1.56 at.% Tl-substituted Ge (Fd-3m, impurity density 6.8×10²⁰ cm⁻³), periodic array of neutral dopants, at the undoped r2SCAN lattice, no spin-orbit coupling, conduction band edge taken at L by TASK on r²SCAN geometries (remark: not checked against measurements) -> VBM position above E_F in the charged, jellium-compensated undoped cell with the same hole count 0.360 eV
InP (F-43m) at a substitutional Si doping level of 6.1×10²⁰ cm⁻³ (P-site dopant fraction x = 3.12%), periodic array of neutral dopants, at the undoped r2SCAN+rVV10 lattice, no spin-orbit coupling by TASK on r²SCAN geometries (remark: not checked against measurements) -> Fermi level position below the VBM in a rigid-band model of the undoped host with the same number of holes 0.183 eV, N(E_F) of the undoped host with rigid bands at the same hole concentration 5.1e+21 per eV per cm³
Si3Ge (P-4m2) with Al on 6.25% of the Ge sites (7.5×10²⁰ cm⁻³), ordered alloy, periodic array of neutral dopants, at the undoped r2SCAN lattice, no spin-orbit coupling by HSE06 on r²SCAN geometries (remark: not checked against measurements) -> hole Fermi energy measured down from the top of the valence band 0.281 eV, distance of the Fermi level below the bottom of the conduction band 1.123 eV
4H-SiC (P63mc) with Al on 0.781% of the Si sites (3.8×10²⁰ cm⁻³), periodic array of neutral dopants, site beside 4 C (hexagonal), at the undoped r2SCAN lattice, site symmetry 3m, no spin-orbit coupling by LAK on r²SCAN geometries (remark: not checked against measurements; another form is close in energy, and other methods may prefer it) -> hole Fermi energy measured down from the top of the valence band 0.072 eV, distance of the Fermi level below the bottom of the conduction band 3.036 eV
4H polytype of SiC (P6₃mc) with boron substituted for 2.78% of its silicon atoms (1.3×10²¹ dopants per cm³), periodic array of neutral dopants, site beside 4 C (hexagonal), at the undoped r2SCAN lattice, site symmetry 3m, no spin-orbit coupling by HSE06 on r²SCAN geometries (remark: not checked against measurements; another form is close in energy, and other methods may prefer it) -> Fermi level position below the VBM in a rigid-band model of the undoped host with the same number of holes 0.204 eV, N(E_F) of the undoped host with rigid bands at the same hole concentration 9.9e+21 per eV per cm³
InAs (F-43m) at a substitutional Mg doping level of 5.6×10²⁰ cm⁻³ (In-site dopant fraction x = 3.12%), periodic array of neutral dopants, at the undoped r2SCAN+rVV10 lattice, no spin-orbit coupling by HSE06 on r²SCAN geometries (remark: not checked against measurements) -> VBM position above E_F in the charged, jellium-compensated undoped cell with the same hole count 0.193 eV
0.463 at.% B-substituted Si (Fd-3m, impurity density 2.3×10²⁰ cm⁻³), periodic array of neutral dopants, at the undoped r2SCAN lattice, no spin-orbit coupling by LAK on r²SCAN geometries (remark: not checked against measurements) -> Fermi level position below the VBM in a rigid-band model of the undoped host with the same number of holes 0.117 eV, N(E_F) of the undoped host with rigid bands at the same hole concentration 3e+21 per eV per cm³
P-4m2 Si3Ge with 2.5×10²⁰ Al atoms/cm³ occupying 0.694% of the Si positions, ordered alloy, periodic array of neutral dopants, site beside 2 Si and 2 Ge, at the undoped r2SCAN lattice, site symmetry mm2, no spin-orbit coupling by TASK on r²SCAN geometries (remark: not checked against measurements; another form is close in energy, and other methods may prefer it) -> Fermi level position below the VBM in a rigid-band model of the undoped host with the same number of holes 0.164 eV, N(E_F) of the undoped host with rigid bands at the same hole concentration 2.6e+21 per eV per cm³
SiGe (F-43m) at a substitutional Al doping level of 2.2×10²⁰ cm⁻³ (Ge-site dopant fraction x = 0.926%), ordered alloy, periodic array of neutral dopants, at the undoped r2SCAN lattice, no spin-orbit coupling by r2SCAN meta-GGA (remark: not checked against measurements) -> hole Fermi energy measured down from the top of the valence band 0.133 eV, distance of the Fermi level below the bottom of the conduction band 0.885 eV
2H-WSe2 (P63/mmc) with Nb on 12.5% of the W sites (2.0×10²¹ cm⁻³), bulk layered crystal, periodic array of neutral dopants, at the undoped r2SCAN+rVV10 lattice, no spin-orbit coupling by HSE06 on r²SCAN+rVV10 geometries (remark: not checked against measurements; the sampled k-points may miss some valleys) -> VBM position above E_F in the charged, jellium-compensated undoped cell with the same hole count 0.478 eV
SiGe (F-43m) at a substitutional B doping level of 7.3×10²⁰ cm⁻³ (Si-site dopant fraction x = 3.12%), ordered alloy, periodic array of neutral dopants, at the undoped r2SCAN lattice, no spin-orbit coupling by TASK on r²SCAN geometries (remark: not checked against measurements) -> VBM position above E_F in the charged, jellium-compensated undoped cell with the same hole count 0.329 eV
F-43m SiGe with [In_Si] = 1.5×10²¹ cm⁻³ (6.25% of Si sites), ordered alloy, periodic array of neutral dopants, at the undoped r2SCAN lattice, no spin-orbit coupling by LAK on r²SCAN geometries (remark: not checked against measurements) -> Fermi level position below the VBM in a rigid-band model of the undoped host with the same number of holes 0.442 eV, N(E_F) of the undoped host with rigid bands at the same hole concentration 5.6e+21 per eV per cm³
P-4m2 Si3Ge with 7.5×10²⁰ Al atoms/cm³ occupying 2.08% of the Si positions, ordered alloy, periodic array of neutral dopants, site beside 2 Si and 2 Ge, at the undoped r2SCAN lattice, site symmetry mm2, no spin-orbit coupling by r2SCAN meta-GGA (remark: not checked against measurements; another form is close in energy, and other methods may prefer it) -> Fermi level position below the VBM in a rigid-band model of the undoped host with the same number of holes 0.285 eV, N(E_F) of the undoped host with rigid bands at the same hole concentration 4.4e+21 per eV per cm³
3C-SiC (F-43m) with B on 3.12% of the C sites (1.5×10²¹ cm⁻³), periodic array of neutral dopants, at the undoped r2SCAN lattice, no spin-orbit coupling by r2SCAN meta-GGA (remark: not checked against measurements) -> Fermi level position below the VBM in a rigid-band model of the undoped host with the same number of holes 0.159 eV, N(E_F) of the undoped host with rigid bands at the same hole concentration 1.3e+22 per eV per cm³
GaAs (F-43m) with Mg on 3.7% of the Ga sites (8.1×10²⁰ cm⁻³), periodic array of neutral dopants, at the undoped r2SCAN lattice, no spin-orbit coupling by HSE06 on r²SCAN geometries (remark: not checked against measurements) -> hole Fermi energy measured down from the top of the valence band 0.249 eV, distance of the Fermi level below the bottom of the conduction band 1.538 eV
GaN (space group P6_3mc) doped with 9.2×10²⁰ cm⁻³ of Be replacing 2.08% of the Ga atoms, periodic array of neutral dopants, at the undoped r2SCAN lattice, no spin-orbit coupling by r2SCAN meta-GGA (remark: not checked against measurements) -> VBM position above E_F in the charged, jellium-compensated undoped cell with the same hole count 0.133 eV